{"formula": "F-terminated amorphous HfO2 (6.7 F nm⁻²)", "case": "C atom (bonded to 2 O and C) of intact adsorbed acetic acid, areal coverage of 0.84 per square nanometer", "xc": "r2SCAN ΔSCF on r2SCAN+rVV10 geometries", "remark": "its lab check passed, but had no case like this; one small patch, and a learned potential made the glass; the surface is metastable, as it has a lower form; at best metastable, as a reacted form is lower; a bond of the surface opens; less sure, as electrons probably drifted into a level that the hole pulls down", "C 1s binding energy (referenced to the vacuum level of the adsorbate-free surface, calibrated to one measured line) [eV]": 295.25}
{"formula": "bare TiSi2 (001) substrate (C54 phase)", "case": "C atom (in C3H9Si; bonded to 3 H and Si; one of 2 alike) of reacted SiMe3(OMe) (split into C3H9Si (on Si and Ti) and CH3O (on Ti)), areal coverage of 0.64 per square nanometer", "xc": "r2SCAN ΔSCF on r2SCAN+rVV10 geometries", "remark": "its lab check passed, but had no case like this; the thin slab distorts; the surface is metastable, as it has a lower form; other products may be lower", "EB(C 1s) (EF = 0, calibrated to one experimental line) [eV]": 284.22}
{"formula": "α-cristobalite SiO2(101) with 4.9 single silanols per nm²", "case": "C atom (in a molecule with no bond to the surface; bonded to 3 H and N; one of 6 alike) of intact adsorbed ZrCp(NMe2)3, coverage 0.61 per nm²", "xc": "r2SCAN ΔSCF on r2SCAN+rVV10 geometries", "remark": "its lab check passed, but had no case like this; at best metastable, as a reacted form is lower", "C 1s binding energy (referenced to the vacuum level of the adsorbate-free surface, calibrated to one measured line) [eV]": 290.89}
{"formula": "bare α-Al2O3(0001)", "case": "C atom (bonded to 2 H, and to O and Al of the surface) of intact adsorbed CH2, coverage 0.73 per nm²", "xc": "r2SCAN ΔSCF on r2SCAN+rVV10 geometries", "C 1s binding energy (referenced to the vacuum level of the adsorbate-free surface, calibrated to one measured line) [eV]": 289.73}
{"formula": "clean W(110)", "case": "C atom (in C2H6In; bonded to 3 H and In; one of 2 alike) of the adsorbed product of the step InMe3 → InMe2* + Me*, areal coverage of 0.88 per square nanometer", "xc": "PBEsol ΔSCF on r2SCAN+rVV10 geometries", "remark": "its lab check passed, but had no case like this; the product may have lower forms", "EB(C 1s) (EF = 0, calibrated to one experimental line) [eV]": 283.08}
{"formula": "clean wurtzite ZnO(10-10)", "case": "C atom (in C4H10N; bonded to 3 H and C; one of 2 alike) of the adsorbed product of the step SiH2(NEt2)2 → SiH2(NEt2)* + NEt2*, areal coverage of 0.75 per square nanometer", "xc": "HSE06 ΔSCF on r2SCAN+rVV10 geometries", "remark": "its lab check passed, but had no case like this; the product may have lower forms", "C 1s binding energy (referenced to the vacuum level of the adsorbate-free surface, calibrated to one measured line) [eV]": 289.81}
{"formula": "bare Cu(110)", "case": "C atom (in C6H5CoO; bonded to O and Co, and to 2 Cu of the surface) of the adsorbed product of the step CoCp(CO)2 → Co(C5H5)(CO)* + CO*, coverage 0.93 per nm²", "xc": "r2SCAN ΔSCF on r2SCAN+rVV10 geometries", "remark": "its lab check passed, but had no case like this; the product may have lower forms", "EB(C 1s) (EF = 0, calibrated to one experimental line) [eV]": 285.61}
{"formula": "Ru(0001) surface with a monolayer of hydrogen adsorbed at fcc hollow sites", "case": "C atom (in C16H40N4Ta, which has no bond to the surface; bonded to N and 3 C) of reacted Ta(NtBu)(NEt2)3 (turned into C16H40N4Ta (with H from the slab, with no bond to the surface)), areal coverage of 0.63 per square nanometer", "xc": "r2SCAN ΔSCF on r2SCAN+rVV10 geometries", "remark": "its lab check passed, but had no case like this; other products may be lower; the hole is probably overscreened in this small cell; a charge-transfer final state, so the main line may lie higher", "EB(C 1s) (EF = 0, calibrated to one experimental line) [eV]": 287.58}
{"formula": "clean Al(111)", "case": "C atom (bonded to 3 H and C; one of 2 alike) of intact adsorbed AlMe2(OiPr), areal coverage of 0.91 per square nanometer", "xc": "RPBE ΔSCF on r2SCAN+rVV10 geometries", "remark": "its lab check passed, but had no case like this; the hole is probably overscreened in this small cell", "EB(C 1s) (EF = 0, calibrated to one experimental line) [eV]": 285.34}
{"formula": "hydroxylated monoclinic ZrO2(001), with 7.5 bridging OH per nm²", "case": "C atom (in C9H17N2Zr; bonded to 3 H and N; C-N 1.45 Å; one of 2 alike) of the adsorbed product of the step O-H* + ZrCp(NMe2)3 → O-Zr(C5H5)(NMe2)2* + HNMe2, coverage 0.93 per nm²", "xc": "PBEsol ΔSCF on r2SCAN+rVV10 geometries", "remark": "its lab check passed, but had no case like this; the product may have lower forms", "C 1s binding energy (referenced to the vacuum level of the adsorbate-free surface, calibrated to one measured line) [eV]": 289.75}
{"formula": "bare θ-TaN(0001), ending in Ta", "case": "C atom (in C4H12NSi; bonded to 3 H and Si, and to Ta of the surface) of reacted SiMe3(NMe2) (split into C4H12NSi (on Ta), CH2 (on Ta) and H (on Ta)), areal coverage of 1.12 per square nanometer", "xc": "RPBE ΔSCF on r2SCAN+rVV10 geometries", "remark": "its lab check passed, but had no case like this; the surface is metastable, as it has a lower form; other products may be lower", "EB(C 1s) (EF = 0, calibrated to one experimental line) [eV]": 283.91}
{"formula": "clean Ir(111)", "case": "C atom (in C5H4; bonded to H and 2 C, and to Ir of the surface; C-C 1.42 to 1.48 Å, C-surface Ir 2.32 Å; one of 2 alike) of the adsorbed product of the step C5H5* → C5H4* + H* (earlier: Cp is adsorbed alone), areal coverage of 0.98 per square nanometer", "xc": "PBEsol ΔSCF on r2SCAN+rVV10 geometries", "remark": "its lab check passed, but had no case like this; the product may have lower forms", "EB(C 1s) (EF = 0, calibrated to one experimental line) [eV]": 284.31}
{"formula": "bare Co(0001)", "case": "C atom (bonded to 3 F and C) of intact adsorbed CF3COOH, coverage 1.19 per nm²", "xc": "RPBE ΔSCF on r2SCAN+rVV10 geometries", "remark": "its lab check passed, but had no case like this", "EB(C 1s) (EF = 0, calibrated to one experimental line) [eV]": 291.27}
{"formula": "clean (0001) surface of β-Si3N4", "case": "C atom (bonded to O and W, and to N of the surface; one of 3 alike) of intact adsorbed W(CO)6, areal coverage of 0.67 per square nanometer", "xc": "r2SCAN ΔSCF on r2SCAN+rVV10 geometries", "remark": "its lab check passed, but had no case like this; the surface is metastable, as it has a lower form; less sure, as electrons probably drifted into a level that the hole pulls down", "C 1s binding energy (referenced to the vacuum level of the adsorbate-free surface, calibrated to one measured line) [eV]": 290.81}
{"formula": "GaN(0001) with 0.75 ML NH2 and 0.25 ML NH3 together capping every top Ga atom", "case": "C atom (in C2H3O2, which has no bond to the surface; bonded to 2 O and C) of reacted acetic acid (split into C2H3O2 (with no bond to the surface) and H (on N)), areal coverage of 0.95 per square nanometer", "xc": "HSE06 ΔSCF on r2SCAN+rVV10 geometries", "remark": "its lab check passed, but had no case like this; the slab has an unscreened polarization field; the slab's own field lowers the top's lines by roughly 0.2 eV against the substrate's; other products may be lower", "C 1s binding energy (referenced to the vacuum level of the adsorbate-free surface, calibrated to one measured line) [eV]": 292.01}
{"formula": "clean Pd(111)", "case": "C atom (in C2H5Zn; bonded to 2 H, C and Zn) of the adsorbed product of the step ZnEt2 → ZnEt* + Et*, areal coverage of 0.95 per square nanometer", "xc": "RPBE ΔSCF on r2SCAN+rVV10 geometries", "remark": "its lab check passed, but had no case like this; the product may have lower forms", "EB(C 1s) (EF = 0, calibrated to one experimental line) [eV]": 283.00}
{"formula": "(111)-oriented silicon with its outermost atoms capped 1:1 by CH3", "case": "C atom (in C2H4; bonded to 2 H and C, and to C of the surface) of reacted C2H4 (turned into C3H7 (with CH3 from the slab, on Si)), areal coverage of 0.87 per square nanometer", "xc": "HSE06 ΔSCF on r2SCAN+rVV10 geometries", "remark": "other products may be lower", "C 1s binding energy (referenced to the vacuum level of the adsorbate-free surface, calibrated to one measured line) [eV]": 288.96}
{"formula": "clean (10-10) surface of AlN", "case": "C atom (bonded to H and 2 C, and to N of the surface) of intact adsorbed Ru(EtCp)2, areal coverage of 0.59 per square nanometer", "xc": "PBEsol ΔSCF on r2SCAN+rVV10 geometries", "remark": "its lab check passed, but had no case like this; partly dissociated, with a bond stretched by over 18%", "C 1s binding energy (referenced to the vacuum level of the adsorbate-free surface, calibrated to one measured line) [eV]": 290.79}
{"formula": "(0001)-oriented hexagonal La2O3 with a hydroxylated surface carrying 10.0 OH sites per nm²", "case": "C atom (in C2H6AlO; bonded to 2 H, C and Al) of the adsorbed product of the step O-AlEt2* + H2O → O-AlEt(OH)* + C2H6 (earlier: AlEt3 monomer binds at O-H and loses Et as C2H6), areal coverage of 0.83 per square nanometer", "xc": "r2SCAN ΔSCF on r2SCAN+rVV10 geometries", "remark": "its lab check passed, but had no case like this; one of several forms of this termination; the surface is metastable, as it has a lower form; the product may have lower forms; a little less sure, as it converged slowly", "C 1s binding energy (referenced to the vacuum level of the adsorbate-free surface, calibrated to one measured line) [eV]": 287.84}
{"formula": "clean Mo(110)", "case": "C atom (bonded to 3 H and N; C-N 1.47 Å; one of 7 alike) of intact adsorbed Mo(NMe2)4, areal coverage of 0.89 per square nanometer", "xc": "r2SCAN ΔSCF on r2SCAN+rVV10 geometries", "remark": "its lab check passed, but had no case like this; partly dissociated, with a bond stretched by over 18%", "EB(C 1s) (EF = 0, calibrated to one experimental line) [eV]": 285.37}
{"formula": "bare (100)-oriented germanium surface with asymmetric dimers in a primitive (2×2) pattern", "case": "C atom (bonded to H and 2 C, and to Ge of the surface) of intact adsorbed pyrrole, areal coverage of 0.78 per square nanometer", "xc": "HSE06 ΔSCF on r2SCAN+rVV10 geometries", "C 1s binding energy (referenced to the vacuum level of the adsorbate-free surface, calibrated to one measured line) [eV]": 289.85}
{"formula": "bixbyite (Ia-3) In2O3 with a hydroxylated (111) face carrying bridging OH at an areal density of 3.4 nm⁻²", "case": "C atom (in C5H5Mg; bonded to H, 2 C and Mg; one of 5 alike) of the adsorbed product of the step O-H* + MgCp2 → O-Mg(C5H5)* + CpH, areal coverage of 0.56 per square nanometer", "xc": "HSE06 ΔSCF on r2SCAN+rVV10 geometries", "remark": "its lab check passed, but had no case like this; the product may have lower forms", "C 1s binding energy (referenced to the vacuum level of the adsorbate-free surface, calibrated to one measured line) [eV]": 288.58}
{"formula": "bare TiN(100)", "case": "C atom (bonded to H and 2 C, and to Ti of the surface; one of 2 alike) of intact adsorbed CoCp(CO)2, coverage 0.86 per nm²", "xc": "r2SCAN ΔSCF on r2SCAN+rVV10 geometries", "remark": "its lab check passed, but had no case like this; partly dissociated, with a bond stretched by over 18%", "EB(C 1s) (EF = 0, calibrated to one experimental line) [eV]": 284.34}
{"formula": "Pt(111)-(2×2)-O (θ = 1/4, fcc sites)", "case": "C atom (in C9H15Pt; bonded to 3 C and Pt) of the adsorbed product of the step Pt(MeCp)Me3 → C9H15Pt* + H* (Pt(MeCp)Me3 dissociates at a C-H bond of the ring's methyl), areal coverage of 0.94 per square nanometer", "xc": "PBEsol ΔSCF on r2SCAN+rVV10 geometries", "remark": "its lab check passed, but had no case like this; the program warned about the relaxation's electronic state; the product may have lower forms", "EB(C 1s) (EF = 0, calibrated to one experimental line) [eV]": 284.56}